Simulation summary

With r2SCAN meta-GGA, we obtain for an In atom (neighbours O at 2.02, 2.05, 2.09, 2.19 and 2.28 Å; nearest metal Ga at 2.93 Å; 3.17 Å from the defect) at interstitial H (charge +1; as a hydroxyl; nearest metals Zn at 2.4 Å, In at 2.5 Å, Zn at 2.8 Å, Zn at 2.9 Å and Ga at 3.2 Å) in low-density a-InGaZnO₄ model with ρ = 4.75 g·cm⁻³ (remark: not checked against measurements; a learned potential made the glass; includes a lasting rearrangement of the glass; without the cell's charged background, about 0.2 eV higher per unit of positive charge; with the core hole its sign may differ) an In 1s BE shift (initial state only) vs. mean In BE of the defect-free film of -0.04 eV and a ΔEB(In 1s, initial state) with respect to the same site in the defect-free cell of -0.31 eV.